Calculated properties

| Formula | Space group | Case | Functional | Remark | Calculated Eg [eV] |
|---|---|---|---|---|---|
| C₁₈H₈S₄ | P2₁/c | - | HSE06+D3 | - | 2.6 |
| CuGaBaS₃ | Cmcm | - | r2SCAN | doubtful: the gap is so narrow that the bands may be crossed or inverted | 0.0 |
| In₂B₂P₃As | P3m1 | - | rev-vdW-DF2 | - | 0.0 |
| HgPbCdMgSe₄ | I4̄ | at 3 GPa | r2SCAN | - | 1.2 |
| Mg4SnSiO8 | P3m1 | +2% uniaxial strain along [1-100], other dimensions held | r2SCAN | - | 3.6 |
| HgZnAs₂P₂ | C2 | C2 order with 50% unlike pairs | HSE06 | doubtful | 0.2 |
| Al₂Ag₅ | I4/mmm | at 5 GPa | r2SCAN | - | 0.0 |
| NbAg2 | P6/mmm | on the lattice of NbCu2 | HSE06 | - | 0.0 |